Simulation summary

In-Ga-Zn oxide (amorphous, 3:1:2 metal atomic ratio), Zn atom (bonded to 4 O; 3.19 Å from the defect) at an O vacancy (charge +2; the missing O was bonded to 2 In, 1 Ga and 1 Zn; nearest metals In at 2.0 Å, Ga at 2.1 Å, In at 2.6 Å, Zn at 2.8 Å and Zn at 3.2 Å) by r2SCAN (remark: not checked against measurements; a learned potential made the glass; includes a lasting rearrangement of the glass; without the cell's charged background, about 0.2 eV higher per unit of positive charge; with the core hole its sign may differ) -> initial-state Zn 1s core-level binding energy shift relative to the Zn average in the defect-free film -0.14 eV, initial-state ΔBE(Zn 1s) vs. the same atom without the defect 0.06 eV
reaction of WHCl₄ with H₂ to form WH₂Cl₃ and HCl in the gas phase by PW6B95-D3(BJ)//ωB97X-D3(BJ) (remark: the same calculation in ωB97M-V missed its lab check on transition metals' reaction enthalpies; a structure keeps a stray imaginary mode; strong spin-orbit coupling is left out) -> H(products) − H(reactants) at 298 K 72.2 kJ mol⁻¹
the aqueous cleavage of the Ge-O bond of Ge(GeH3)2(OH)-OGeH3 (a cluster model of germanium's native oxide) by HF, 3 further explicit waters, etchant at 1 mol/L, associative path by PBE0-D3(BJ)/SMD//B3LYP-D4 (remark: this method missed its lab check; the change with temperature is unreliable) -> lg(k/s⁻¹) per bond from Eyring theory at 80 °C and c(etchant) = 1 mol/L 3.5
In-Ga-Zn oxide (amorphous, 5:1:3 metal atomic ratio), Ga atom (bonded to 4 O; to 5 O without the defect; 3.77 Å from the defect) at two interstitial H from a split H2 (charge 0; as one H on metal and a hydroxyl; the metals nearest to either H are Zn at 1.7 Å, Zn at 2.0 Å, In at 2.5 Å, In at 2.6 Å and In at 2.6 Å) by r2SCAN (remark: not checked against measurements; a learned potential made the glass; with the core hole its sign may differ) -> initial-state Ga 1s core-level binding energy shift relative to the Ga average in the defect-free film 0.00 eV, initial-state ΔBE(Ga 1s) vs. the same atom without the defect 0.09 eV
formation of SiH₃SiH₂* and H* from Si₂H₆* on the Co/Si-terminated CoSi(100) slab with Cl preadsorbed at an areal density of 8.5 nm⁻², slab area 1.17 × 10⁻¹⁴ cm² per cell by optB88-vdW//rev-vdW-DF2 (remark: the same calculation in rev-vdW-DF2 missed its lab check on clean surfaces' barriers; the layer rearranges into a higher form than its reference, and a lower one may exist; it binds differently on the clean surface) -> ΔETS relative to the clean surface (gas-phase reference for both) 3.04 eV
bare (101)-oriented anatase TiO₂ substrate, ordered monolayer of the phosphonic acid C11H23O3P (R-PO(OH)2 → RPO3H* + H*, R = undec-10-enyl, H* on a surface anion), 3.45 × 10¹⁴ molecules/cm², 2 per cell by BEEF-vdW on rev-vdW-DF2 geometries (remark: not checked against measurements) -> per-molecule reaction energy ΔEr (from the uncoated surface and gaseous reactant, ΔEr < 0 favorable) -2.34 eV
the reaction RhF6* → RhF5* + F* on Si-terminated MnP-type RhSi(011) (axes b < a < c) precovered with 7.6 Cl per nm², 1.58 nm² cell by r2SCAN+rVV10//rev-vdW-DF2 (remark: the same calculation in rev-vdW-DF2 missed its lab check on clean surfaces' barriers; the layer rearranges into a higher form than its reference, and a lower one may exist) -> ΔETS relative to the clean surface (gas-phase reference for both) 1.91 eV
Nb4N3 (I4/mmm), B trapped at a vacancy of Nb, the lowest of the inequivalent Nb sites by RPBE on rescaled r2SCAN geometries (remark: not checked against measurements; a site further from the vacancy may bind it more) -> log₁₀(N_vac/N_host) for a trapped B fraction of 0.5 at T = 100 °C -0.2, log₁₀(N_vac/N_host) for a trapped B fraction of 0.5 at T = 400 °C -0.5, log₁₀(N_vac/N_host) for a trapped B fraction of 0.5 at T = 800 °C -0.7
Cl-terminated Si(111) (one Cl per top-layer Si atom), F atom (bonded to Si of the surface; F-surface Si 1.57 Å; one of 2 alike) of reacted ClF3 (split into Cl (on Si), 2 × F (on Si) and Cl2FSi (with Cl2Si from the slab, with no bond to the surface)), adsorbed at a surface density of 0.87 × 10¹⁴ per cm² by r2SCAN ΔSCF on r2SCAN+rVV10 geometries (remark: other products may be lower) -> F 1s binding energy (referenced to the vacuum level of the adsorbate-free surface, calibrated to one measured line) 692.63 eV
oxidation of the Si–Ge bond in the SiGe cluster model Si(GeH₃)(OH)₂-GeH₃ by HO₂⁻ in water, microsolvated by 2 additional H2O, c(etchant) = 1 mol/L, oxidation in multiple steps by r2SCAN-D4/SMD//B3LYP-D4 (remark: this method missed its lab check) -> ΔGRC relative to isolated reactants (T = 25 °C) -15.9 kJ mol⁻¹, ΔGIM relative to the sum of the isolated reactants (adduct intermediate, T = 25 °C) -16.9 kJ mol⁻¹, G(TS2) − G(separated reactants) at 25 °C (TS2: Ge–O formation, Si–Ge and O–O cleavage, H transfer) -20.7 kJ mol⁻¹, ΔGPC relative to isolated reactants (T = 25 °C) -469.6 kJ mol⁻¹
reaction Ti(N(CH3)2)3(Cp)* → Ti(N(CH3)2)3* + (Cp)* on Si-terminated C54-TiSi2(111) precovered with 17.6 Ti per nm², slab area 1.82 × 10⁻¹⁴ cm² per cell by RPBE//rev-vdW-DF2 (remark: the program warned about an electronic state; an adsorbed state may be short-lived) -> activation barrier relative to the adsorbed reactant 0.00 eV
In-Ga-Zn oxide (amorphous, 10:1:1 metal atomic ratio), O atom (bonded to 4 In at 2.25 to 2.40 Å), defect-free quenched configuration #6 by HSE06 on r2SCAN geometries (remark: such values missed their lab check; a learned potential made the glass) -> ¹⁷O quadrupole coupling C_Q (eQV_zz/h) -3.30 MHz
polar o-HfO₂ with 6.25% of the cations replaced by Y and 1.56% of the O sites left vacant as compensation, ε = +2% (biaxial), (001) film, Hf₃₀Y₂O₆₃ SQS supercell, uniform P reversal, oxygen moving across the cation planes via a Pbcm structure by PBEsol (remark: not checked against measurements) -> switching barrier Eb 168.0 meV per formula unit, energy of the switched state referenced to the as-built state, dopants staying on the same sites 3.6 meV per formula unit, ferroelectric polarization Ps along c, half of the total reversal 2P_s 69.3 μC cm⁻²
the reaction Si2H6* + Br* → SiH3SiH2* + HBr* on Si-terminated tetragonal MoSi2(112) precovered with 6.5 Br per nm², 1.24 nm² cell by RPBE//rev-vdW-DF2 (remark: the surface itself rearranges; the layer has a lower arrangement that the search missed; the barrier may be too high, as the path starts above the reactants' lowest state; the layer rearranges into a higher form than its reference, and a lower one may exist) -> ETS − EIS, with the reactants adsorbed separately as the initial state 2.78 eV
non-crystalline In-Ga oxide of metal composition In:Ga = 1:2, In atom (bonded to 5 O; to 6 O without the defect; 2.49 Å from the defect) at an O vacancy (charge +2; the missing O was bonded to 2 In and 1 Ga; nearest metals Ga at 2.0 Å, In at 2.1 Å, In at 2.5 Å, In at 3.0 Å and In at 3.2 Å) by HSE06 on r2SCAN geometries (remark: such values missed their lab check, which had only other elements; a learned potential made the glass) -> indium-115 quadrupolar coupling C_Q 366 MHz
the gas-phase reaction Mo(MeCp)(CO)(NO) + Si(OH)(CH3)(OSiH3)2 → MoH(OSi(CH3)(OSiH3)2)(MeCp)(CO)(NO), second reactant: a molecular model of a silanol beside a methyl; surface modeled: a low-k organosilicate by transition-state theory with Eckart tunneling on ωB97M-V//ωB97X-D3(BJ) (remark: not checked against measurements; overstated, as the saddle lies below the reactants) -> log10 rate constant (cm3 molecule-1 s-1, 100 °C, high-P limit) -13.4, log10 rate constant (cm3 molecule-1 s-1, 200 °C, high-P limit) -14.3, log10 rate constant (cm3 molecule-1 s-1, 300 °C, high-P limit) -14.8, log10 rate constant (cm3 molecule-1 s-1, 400 °C, high-P limit) -15.2
gaseous ZnEt(NHMe), name: ethyl(methylamido)zinc by binary-encounter-Bethe (BEB) theory on G0W0 levels//ωB97X-D3(BJ) (remark: this method missed its lab check) -> σ_max (total electron-impact ionization) 14.9 Å²
Ge(111), with one H on each top Ge atom, etch step (*Ge)GeF3 + HF(g) + NH3(g) → *GeH + GeF4(g) + NH3(g) (HF breaking the last Ge-Ge back bond, with NH3 as the proton's relay; once the site has reacted with 2 HF), 1.25 nm² cell by HSE06-D3(BJ)//r2SCAN+rVV10 with a ωB97M-V cluster correction (remark: r2SCAN+rVV10 missed its lab check on barriers; a higher saddle may lie on the way; a lower path may exist; the saddle covers only a later part of the step) -> E(TS) − E(adsorbed reactants) 1.51 eV, energy of the transition state with respect to the infinitely separated reactants 0.50 eV
OH-terminated α-cristobalite SiO₂(101) with 4.9 OH nm⁻² as single silanols, reaction O-SnBr3* + H2O → O-SnBr2(OH)* + HBr (co-reactant's ligand exchange; following O-H* + SnBr4 → O-SnBr3* + HBr; the grafted Sn is bonded to one O of the surface), simulation box cross-sectional area: 1.63 nm2 by r2SCAN+rVV10 -> position of the slab's highest filled level on the vacuum scale following the reaction and release of any volatile product -7.99 eV, slab LUMO energy relative to vacuum after the reaction step (any gaseous product removed) -3.74 eV, reaction-induced change in the cell's outward surface dipole, with any gaseous byproduct removed, relative to the surface before the step -0.08 e Å
4H-carborundum, P dopant on a C site complexed with a vanadium dopant on a Si site, 4H polytype, charge 0, spin 1, on the quasi-cubic site of C and the quasi-cubic site of Si, about C3v symmetry, nucleus: C with 4 Si at 1.87 to 1.89 Å, 4.03 Å from the atom with the most spin, mean of 6 alike by PBEsol on HSE06 geometries -> carbon-13 contact hyperfine coupling 5.11 MHz, anisotropic ¹³C HFC A_aniso (A∥ = A_iso + 2A_aniso) 0.54 MHz, Voronoi atomic spin population ρ 0.009 electrons
bare Ru(0001), Hf atom (bonded to 4 O, and to Ru of the surface) of intact adsorbed Hf(OtBu)4, coverage 0.63 per nm² by r2SCAN on r2SCAN+rVV10 geometries -> ground-state partial charge on Hf from Bader analysis 2.28 e, q_Bader(Hf) with the core hole (hole charge included) 2.11 e, adsorbate's uptake of Bader electrons in response to core ionisation (overstates the charge transfer) 1.01
gaseous FeCl(CO), name: carbonylchloroiron by binary-encounter-Bethe (BEB) theory on Hartree-Fock orbitals with an ωB97M-V threshold (remark: not checked against measurements) -> Maxwellian electron-impact ionization rate coefficient at Te = 3 eV 1.7e-15 m³/s
monolayer graphene in vacuum, recoil ejection of C from the surface, kick 25° from the outward normal at a random open azimuth to the outermost C, which has 3 C–C bonds to the surface, 3.91 nm² cell at 0 K by r2SCAN molecular dynamics (remark: this method missed its lab check on differences between elements' cohesive energies) -> recoil energy threshold 21.0 eV, Eth(recoil)/E_removal(frozen atoms) 1.37
ferroelectric Pca2_1 ZrO₂(001) film sandwiched between C-terminated TiC(111) electrodes under short-circuit conditions, 8 cation planes thick, rock-salt TiC strained to fit the film, single domain, polarization counted from cubic fluorite, polarity named as it started, at the interface that the polarization points toward by r2SCAN+rVV10 (remark: not checked against measurements; the film didn't stay uniform, so its phase and any polarization are only the starting ones; an electrode reconstructed; an interface reacted; the film reconstructed here) -> 2D density of Zr(film)···Ti(electrode) close contacts 18.8 per nm², shortest distance from a film zirconium atom to an electrode titanium atom 3.04 angstrom, ⟨d⟩ of Zr(film)–Ti(electrode) contacts 3.42 angstrom
hydroxylated (111)-oriented slab of bixbyite Y₂O₃ with 3.1 bridged OH groups per nm², surface O atom (bonded to Y, and to Ti of the adsorbate; 0.8 Å above the adsorbate-free surface's top heavy atom) beside the adsorbed product of the step O-H* + TiCl4 → O-TiCl3* + HCl, adsorbed at a surface density of 0.52 × 10¹⁴ per cm² by HSE06 ΔSCF on r2SCAN+rVV10 geometries (remark: its lab check passed, but had no case like this; the product may have lower forms) -> O 1s binding energy (referenced to the vacuum level of the adsorbate-free surface, calibrated to one measured line) 533.78 eV, XPS chemical shift of O 1s from the substrate component 0.97 eV
surface-hydroxylated m-HfO₂(-111) (2.3 OH_t and 2.3 OH_br per nm²), C atom (bonded to N and 3 C; one of 2 alike) of intact adsorbed Mo(NtBu)2(NMe2)2, adsorbed at a surface density of 0.57 × 10¹⁴ per cm² by HSE06 ΔSCF on r2SCAN+rVV10 geometries (remark: its lab check passed, but had no case like this) -> C 1s binding energy (referenced to the vacuum level of the adsorbate-free surface, calibrated to one measured line) 291.04 eV
gaseous Hg2I4 in the saturated vapor over solid HgI2, layer lattice, sp. gr. I41/amd, primitive-cell Z = 8 by r2SCAN+rVV10//rev-vdW-DF2 (remark: the same calculation in rev-vdW-DF2 missed its lab check on differences between like compounds; melting and decomposition are ignored) -> yi at T_sat(1 Torr) 0.00012
In-Ga-Zn oxide (amorphous, 2:1:3 metal atomic ratio), 10 non-hydroxyl O atoms (those within 4 Å of the defect) at interstitial H (charge -1; as a hydroxyl; nearest metals Zn at 2.5 Å, In at 2.5 Å, Zn at 2.5 Å, Zn at 2.6 Å and In at 2.7 Å) by r2SCAN (remark: not checked against measurements; a learned potential made the glass; it may ionize in a larger cell; metals trap two of the electrons, and in HSE06 such forms are almost never as stable as charge +1; without the cell's charged background, about 0.2 eV higher per unit of positive charge) -> average defect-induced change in the initial-state O 1s binding energy of the same atoms -0.12 eV
reduced-density amorphous InGaZnO₄ (ρ = 5.53 g cm⁻³), O atom (bonded to 1 In, 1 Ga and 1 Zn; 2.93 Å from the defect) at an O vacancy with one H 4.3 Å away (charge +1; as H on metal; the missing O was bonded to 3 Ga and 1 Zn; the metals nearest to the vacant site are Ga at 2.1 Å, Zn at 2.2 Å, Ga at 2.4 Å, Ga at 2.5 Å and Ga at 3.1 Å) by LAK on r2SCAN geometries (remark: such values missed their lab check; a learned potential made the glass; the structure isn't a minimum in HSE06) -> ¹⁷O quadrupole coupling C_Q (eQV_zz/h) 5.20 MHz
single F-for-O substitution in an amorphous oxide with cation composition In:Ga:Zn = 2:2:1, site: O, original bonds: O–In 2.05 Å, O–In 2.07 Å, O–In 2.14 Å by HISS (remark: a learned potential made the glass; not checked against measurements; one site in one model; one of its charges may have a lower form; includes a lasting rearrangement of the glass) -> transition level (+/−) below Ec -0.71 eV
non-crystalline In-Zn oxide of metal composition In:Zn = 2:1, O atom (bonded to 4 In; 3.87 Å from the defect) at an O vacancy holding one H (charge +1; as H on metal; the missing O was bonded to 3 In; nearest metals In at 2.0 Å, In at 2.3 Å, In at 2.4 Å, In at 3.1 Å and In at 3.2 Å) by r2SCAN (remark: not checked against measurements; a learned potential made the glass; the structure isn't a minimum in HSE06; without the cell's charged background, about 0.2 eV higher per unit of positive charge; with the core hole its sign may differ) -> initial-state O 1s core-level binding energy shift relative to the O average in the defect-free film 0.55 eV, initial-state ΔBE(O 1s) vs. the same atom without the defect 0.03 eV
pristine β-Si₃N₄(0001), C atom (bonded to 3 H and C; 2.3 Å above the adsorbate-free surface's top heavy atom) of intact adsorbed SiH2(NHtBu)2, adsorbed at a surface density of 0.67 × 10¹⁴ per cm² by r2SCAN ΔSCF on r2SCAN+rVV10 geometries (remark: not checked against measurements; the surface is metastable, as it has a lower form; partly dissociated, with a bond stretched by over 18%; at best metastable, as a reacted form is lower) -> core-level C 1s binding-energy shift (relative to C bonded to 3 H and C in gaseous SiH2(NHtBu)2) -0.52 eV, initial-state part of the C 1s shift (relative to C bonded to 3 H and C in gaseous SiH2(NHtBu)2) 0.53 eV, final-state (screening) part of the C 1s shift (relative to C bonded to 3 H and C in gaseous SiH2(NHtBu)2) -1.05 eV